With HSE06, we obtain for monoclinic ZnTaO3F in #7 a theoretical band gap of 5.29 eV.
Calculations on monoclinic V3TeI7 in #8 with r²SCAN+U+rVV10 yield an energy of formation of -0.52 eV/atom.